Computed values

According to PBE0-D3(BJ)//ωB97X-D3(BJ), the gas-phase dissociative electron attachment e⁻ + RhH(PF3) → RhH⁻ + PF3 (remark: not checked against measurements) has a reaction threshold energy from thermochemistry at 0 K of 1.24 eV.